First-principles data

Formula	Space group	Case	Functional	Remark	Result
amorphous In-Ga oxide (In:Ga = 1:5)	-	O atom (bonded to 3 Ga; 3.98 Å from the defect) at interstitial H (charge -1; as a hydroxyl; nearest metals Ga at 2.5 Å, Ga at 2.5 Å, Ga at 2.6 Å, Ga at 2.6 Å and Ga at 3.0 Å)	r²SCAN	not checked against measurements; a learned potential made the glass; metals trap two of the electrons, and in HSE06 such forms are almost never as stable as charge +1; without the cell's charged background, about 0.2 eV higher per unit of positive charge; with the core hole its sign may differ	O 1s XPS binding energy shift (initial-state approximation) referenced to the mean of all O sites in the defect-free film -0.89 eV; initial-state O 1s core-level binding energy shift relative to the same atom in the defect-free structure -0.14 eV
intermediate in the gas-phase ligand-exchange reaction NiCl2 + AlI3 → NiClI + AlClI2	-	S = 1, with both the original and the newly formed bonds	ωB97X-D3(BJ) (ωB97X-V for some structures)	-	entropy minus the summed entropies of the isolated reactants, all at 1 bar and 298 K -150.3 J/(mol K)
wurtzite Al0.75Sc0.25N with Zn on 4.17% of the cation sites and Si on 4.17% of the cation sites	-	stress-free, one quasi-random Al32Sc12Si2Zn2N48 cell, uniform polarization reversal through the layered hexagonal structure	GGA-PBEsol	not checked against measurements	ΔE_sw (switching barrier) 98.6 meV per formula unit; energy of the switched state relative to the initial state, with the dopant sites unchanged 5.0 meV per formula unit; half the switched polarization along c 116.3 μC cm⁻²
Al2O3/Al0.25Ga0.75N(0001) with N_O near the interface	-	4.5 Å into the amorphous Al2O3 from interface 2, the N face, (000-1), of Al0.25Ga0.75N against Al2O3, at a site bonded to 3 Al, Fermi level at the VBM of Al0.25Ga0.75N, against N2 molecules and O2 molecules	HISS	one site in one model; not checked against measurements	E_form(q = +1) 3.45 eV; E_form(q = 0) 5.21 eV; E_form(q = -1) 7.62 eV
Ge at the fcc Rh Σ9 (114)[1-10] symmetric tilt GB	-	area per solute atom of 1.23 nm²	RPBE	the same calculation in r2SCAN missed its lab check	minimum segregation energy over all sites, relative to a substitutional site in bulk Rh (negative if bound) -0.33 eV
AuAl2	Fm-3m	dissolved Nb, rich limits set by the pure elements or spontaneous vacancies, ignoring other compounds	r²SCAN	this method missed its lab check	activation energy for Al-vacancy-mediated diffusion at equilibrium under Au-rich conditions, referenced to the most stable site 2.22 eV; equilibrium activation energy Q for diffusion via Al vacancies in the Al-rich limit, measured from its lowest-energy site 2.95 eV
ligand redistribution WH2(CH3)4(g) + SiH4(g) → WH3(CH3)3(g) + SiH3CH3(g)	-	-	ωB97X-D3(BJ)	-	reaction entropy ΔS_r (298 K, 1 bar) 8.9 J/(mol K); zero-point energy correction to the reaction enthalpy 2.5 kJ/mol
alpha-Al2O3	R-3c	Hf–Ca defect pair (Hf_Al–Ca_Al), charge +1, spin 1/2, about C1 symmetry, nucleus: Al with 6 O at 1.79 to 2.18 Å, 2.18 Å from the atom with the most spin	DD-PBE0 on HSE06 geometries	-	²⁷Al quadrupolar coupling constant -6.81 MHz; net unpaired spin inside the atomic Voronoi polyhedron -0.008 electrons
non-crystalline In–Ga–Zn oxide with [In]:[Ga]:[Zn] = 2:3:1	-	Ga atom (neighbours O at 1.82, 1.84, 1.88 and 2.00 Å; nearest metal Ga at 3.01 Å; 4.82 Å from the defect) at an O vacancy (charge +1; the missing O was bonded to 1 In and 2 Ga; nearest metals Ga at 1.8 Å, In at 2.0 Å, Ga at 2.2 Å, Zn at 3.0 Å and In at 3.2 Å)	r²SCAN	not checked against measurements; a learned potential made the glass; this method's Ga and In couplings were 30 to 70% too small in two measured radicals; the isotropic part lacks core polarization; this form is never the stable one in HSE06	isotropic hyperfine coupling a_iso of gallium-69 56.3 MHz; smallest-magnitude principal value of the ⁶⁹Ga hyperfine tensor 53.8 MHz; intermediate-magnitude principal value of the ⁶⁹Ga hyperfine tensor 54.1 MHz; ⁶⁹Ga hyperfine tensor eigenvalue of greatest magnitude 61.0 MHz
C54 TiSi2(001)/wurtzite AlN(000-1) (N-terminated) coincidence interface with Mn at a substitutional Si site	-	1 solute per 0.79 nm², 4:9 surface-cell coincidence, twist 0.1°, AlN strain 2.5% and 1.9%, axes set so that a < b < c	RPBE	not checked against measurements; an idealized interface, with no sites tried inside the AlN	energy change on moving the solute from a substitutional site in bulk TiSi2 to the most stable segregation site -1.58 eV
amorphous ternary oxide containing gallium and zinc in a mole ratio of 1 to 1	-	Zn atom (bonded to 4 O; 3.83 Å from the defect) at an O vacancy (charge 0; the missing O was bonded to 1 Ga and 3 Zn; nearest metals Zn at 1.4 Å, Zn at 1.8 Å, Zn at 2.1 Å, Ga at 2.2 Å and Ga at 3.5 Å)	r²SCAN	not checked against measurements; a learned potential made the glass; with the core hole its sign may differ	Zn 1s XPS binding energy shift (initial-state approximation) referenced to the mean of all Zn sites in the defect-free film 0.34 eV; initial-state Zn 1s core-level binding energy shift relative to the same atom in the defect-free structure 0.00 eV
the reaction Cu(P(CH3)3)(acac)* → Cu(CH3C(O)CHC(CH2)O)(P(CH3)3)* + H* on Al-terminated θ-CuAl2(001) precovered with 2.7 CH3CH(CH2)CH3 per nm²	-	1.83 nm² cell, acac: acetylacetonate	harmonic transition-state theory on optB88-vdW//rev-vdW-DF2	the same calculation in rev-vdW-DF2 missed its lab check on clean surfaces' barriers; the surface itself rearranges; a bond is so stretched that an adsorbate may be little more than its pieces; the layer rearranges into a higher form than its reference, and a lower one may exist; an adsorbed state may be short-lived; it may split as it lands; the search may have missed a lower arrangement of the layer; may be too fast, as any rise to the separated fragments isn't counted	log10(k_1/s⁻¹), forward step, T = 200 °C -4.4; log10(k_1/s⁻¹), forward step, T = 300 °C -1.3; log10(k_1/s⁻¹), forward step, T = 400 °C 0.8
amorphous GaF3	-	reaction Ga(NH3)* + NH3(g) → Ga(NH3)2* at a top Ga atom (originally bonded to 5 F), 1.39 nm² cell	rev-vdW-DF2//r2SCAN+rVV10	not checked against measurements; one site of one small amorphous model	reaction energy of the ligand's uptake -1.68 eV
rocksalt PbSe	-	W interstitial defect (W_i)	HSE	a lower state may be missing; this method missed its lab check on levels	ZPL for capture of a valence-band hole (initial charge state +3) 0.55 eV; relaxation energy for hole capture in charge state +3 0.22 eV; average phonon energy for hole capture in charge state +3 15 meV; lower bound on the HR factor for hole capture at charge +3 14.9; classical hole capture barrier (q = +3) 0.11 eV; luminescence band maximum for radiative capture of a hole by the defect with charge +3 0.32 eV
gaseous MoCl4	-	name: molybdenum tetrachloride	G0W0@ωB97X-D3(BJ)//ωB97X-D3(BJ)	not checked against measurements	binding energy of the occupied level numbered 7 from the HOMO, degenerate sets counted once 14.1 eV; binding energy of the occupied level numbered 8 from the HOMO, degenerate sets counted once 14.1 eV; binding energy of the occupied level numbered 9 from the HOMO, degenerate sets counted once 25.2 eV; binding energy of the occupied level numbered 10 from the HOMO, degenerate sets counted once 25.5 eV
clean InP(111)A-2×2	-	reaction InCH3(g) → InCH3* (adsorption of a growth species), 1.80 nm² cell	HSE06-D3(BJ)//r2SCAN+rVV10	not checked against measurements	adsorption energy (negative values indicate binding) -1.98 eV
Sn_Mo–H_ad complex in free-standing monolayer 2H-MoS2	-	-	HSE	such sites, shapes and spins missed their lab check	nearest-neighbour Sn–S distance in charge state -1 2.43 Å; Bader charge of the Sn atom in charge state -1 1.59 e; nearest-neighbour H–S distance in charge state -1 1.35 Å; h_H above the outer atomic plane (q = -1) 1.13 Å; Bader charge of the H atom in charge state -1 0.01 e
GaN(10-10), with one F on each top Ga and one H on each top N	-	surface Ga atom (bonded to 3 N, and to Cl of the adsorbate; 1.6 Å below the adsorbate-free surface's top heavy atom) beside reacted HfCl4 (turned into Cl4FHf (with F from the slab, on F and Ga)), coverage 1.01 per nm²	r2SCAN ΔSCF on r2SCAN+rVV10 geometries	its lab check passed, but had no case like this; other products may be lower	XPS chemical shift of Ga 2p3/2 from the substrate component 0.45 eV; initial-state Ga 2p3/2 chemical shift referenced to the substrate signal 0.23 eV; Ga 2p3/2 XPS shift due to final-state effects, measured from the substrate's own peak 0.22 eV
monoclinic HfO2	P21/c	N on O's site next to N on O's site, on the O site with 3 Hf neighbours at a mean 2.08 Å and the O site with 3 Hf neighbours at a mean 2.08 Å, net spin 1 μB at charge +3 and 2 μB at charge +2, in a metastable form at charge +3	DD-r2SCAN	it has rearranged away from the named sites; the spin is unsure; such values missed their lab check	emission FWHM at 0 K for electron capture in charge state +3 0.59 eV
Nb monomer on Cu(100)	-	-	transition-state theory on RPBE with r2SCAN+rVV10's prefactor	the same calculation in r2SCAN+rVV10 missed its lab check on barriers	hopping rate per path in the easiest direction at 25 °C 3700 s⁻¹; hopping rate per path in the easiest direction at 100 °C 230000 s⁻¹; hopping rate per path in the easiest direction at 250 °C 2.5e+07 s⁻¹; hopping rate per path in the easiest direction at 400 °C 3.4e+08 s⁻¹
the aqueous cleavage of the Si-N bond of SiF3-N(SiH3)2 (a cluster model of silicon nitride) by acid hydrolysis with H3O⁺	-	2 further explicit waters, etchant at 1 mol/L, associative path	ωB97M-V/SMD//B3LYP-D4	this method missed its lab check	electronic energy ΔE of the third reaction intermediate (adduct) measured from the separated reactants -40.1 kJ/mol; E_elec rel. to isolated reactants (TS4, Si-N breaking) -21.3 kJ/mol; electronic energy of the exit-channel complex relative to the separated-reactant asymptote -59.3 kJ/mol
bare Pd(111)	-	Cl atom (in Cl2Si; bonded to Si; one of 2 alike) of reacted SiH2Cl2 (split into Cl2Si (on Pd) and 2 × H (on Pd)), coverage 0.95 per nm²	PBEsol ΔSCF on r2SCAN+rVV10 geometries	its lab check passed, but had no case like this; other products may be lower	BE(Cl 2p3/2) relative to the Fermi edge with single-line experimental calibration 198.61 eV
Nb4 cluster adsorbed on monolayer WSe2	-	most stable configuration found, no reaction with the surface	rev-vdW-DF2	the same calculation in r2SCAN+rVV10 missed its lab check; the intact adatom is only metastable	cluster binding energy per atom vs. separated adatoms on the surface (positive = bound) 2.45 eV; dissociation energy for loss of one atom as an isolated adatom 3.48 eV
gaseous MgCp2	-	name: bis(cyclopentadienyl)magnesium	binary-encounter-Bethe (BEB) theory on G0W0 levels//ωB97X-D3(BJ)	not checked against measurements	rate coefficient for ionization by electron impact (Maxwell–Boltzmann distribution, k_BT_e = 2 eV) 1.3e-15 m³/s; rate coefficient for ionization by electron impact (Maxwell–Boltzmann distribution, k_BT_e = 3 eV) 8.4e-15 m³/s; rate coefficient for ionization by electron impact (Maxwell–Boltzmann distribution, k_BT_e = 5 eV) 4.5e-14 m³/s; rate coefficient for ionization by electron impact (Maxwell–Boltzmann distribution, k_BT_e = 10 eV) 2.1e-13 m³/s
MgO	Fm-3m	As interstitial defect (As_i), charge state +3	HSE06 (partly with r2SCAN force constants) + T-matrix	not checked against measurements; the defect's scattering is probably a little low; a charged defect's resonance can depend on the cell's size	ν_res, lowest resonant scattering frequency of phonons, sharp or broad, from phase shifts 4.3 THz
4H-SiC	-	Cl–B defect pair (Cl_C–B_Si), 4H, q = -1, C1 defect symmetry	HSE06 at r2SCAN's lattice	-	average B–C bond length over 3 bonds to the defect B 1.648 Å
the reaction Hf(NH3)Cp2* → Hf(NH2)Cp2* + H* on Hf/N-terminated HfN(100)	-	-	harmonic transition-state theory on optB88-vdW//rev-vdW-DF2	the same calculation in rev-vdW-DF2 missed its lab check on barriers; the barrier may be far too high, as the path may not begin at the reactant's lowest pose; DFT didn't follow the whole path	log10(k_1/s⁻¹), forward step, T = 200 °C 1.2; log10(k_1/s⁻¹), forward step, T = 300 °C 3.3; log10(k_1/s⁻¹), forward step, T = 400 °C 4.8; lg(k_rev/s⁻¹) at 300 °C, site-normalised, unit coverages -12.0
Pb2ZrTiO6	R3m	Cr-for-Pb substitution (Cr_Pb), Wyckoff 3a site, 9-fold coordinated by O, mean neighbour distance 2.77 Å	r²SCAN	a lower state may be missing	m_loc(Cr), q = +1, PAW-sphere projection 2.63 μB; m_loc(Cr), q = 0, PAW-sphere projection 3.19 μB; m_loc(Cr), q = -1, PAW-sphere projection 3.15 μB
glassy SiO_x at x = 1.5 (Si44O66 structural model)	-	one HF molecule	rev-vdW-DF2 on r2SCAN+rVV10 geometries	not checked against measurements; the glass is a bond-switching model; in some cells a lower path may be missing	permeation energy barrier ΔE_perm (top of the easiest pathway through the glass, with the free gas as zero), median value for 5 cells 0.21 eV; median diffusion activation energy E_D (5 cells, maximum along the most favourable pathway through the glass, measured from the most stable site) 0.70 eV
SiO2 on Si0.75Ge0.25(001) pseudomorphic to Si	-	Si dangling bond (backed by two Si and one Ge, a centre of the Pb family) with added S near the interface, z = 0.9 Å into Si0.75Ge0.25, with z = 0 at interface 1	HSE	one site in one model	total spin moment in charge state -1 0.00 μB; d(S–Si), shortest bond of the S atom, q = -1 2.015 Å; net atomic charge on the S atom from IAO population analysis, charge state -1 -0.65 e
cristobalite-like GeSe2	I-42d	Bi on Ge's site	G0W0 from r2SCAN + r2SCAN+rVV10 relaxation energies	spin-orbit coupling matters here, and is left out; a charge may not be stable; not converged with the cell's size; not checked against measurements	donor level (0/+) above E_v 0.81 eV; acceptor level (-/0) above E_v 0.97 eV
SiH3N(CH3)2 adsorbed on Si-terminated tetragonal WSi2(112) precovered with 14.5 F per nm²	-	1.24 nm² cell	rev-vdW-DF2	the surface itself rearranges; the layer rearranges into a higher form than its reference, and a lower one may exist; the layer has a lower arrangement that the search missed; may include a further rebuilding of the surface	net adsorbate charge (Bader partitioning of the electron density) 0.18 e; work function change upon adsorption, ΔΦ -1.10 eV; maximum harmonic vibrational wavenumber of the adsorbate 3138 cm-1